Computed values

r2SCAN predicts that a Pt interstitial defect in quartz (SiO2) (space group P3_221, no. 154) (charge 0, atom: O with 2 Si at 1.64 to 1.80 Å and 1 Pt at 2.01 Å, 2.0 Å from the defect) has an O Bader charge q (ground state) of -1.44 e and a change in O Bader charge relative to the perfect crystal of 0.18 e.

r2SCAN on r2SCAN+rVV10 geometries gives a surface O atom (bonded to Hf, and to Ti of the adsorbate; accepting an H bond from O; level with the adsorbate-free surface's top heavy atom) beside the adsorbed product of the step O-H* + Ti(OiPr)4 → O-Ti(OiPr)3* + iPrOH on hydroxylated m-HfO2(-111) with terminal and bridging OH coverages of 2.3 and 2.3 nm⁻² (adsorbed at an areal density of 0.76/nm²) (remark: the product may have lower forms) a ground-state QTAIM charge of O of -1.15 e and a final-state partial charge on O from Bader analysis, including the charge of the core hole of -0.72 e.